Computed values

3C-SiC:NV⁻ (Ge cap, ¹³C = 3.55%, ²⁹Si = 4.7%) was studied in VASP (PBE) and PyCCE, where its nuclear memories per centre equals 0.807, its Ramsey time T2* equals 1.39 µs and its Hahn-echo time T2 equals 1.01 ms.
Within r2SCAN+rVV10, Ra2CaF6 (#147) is found to have a density of 6.54 g/cm³, an energy above competing phases of 18 meV/atom and a cohesive energy of 5.36 eV/atom.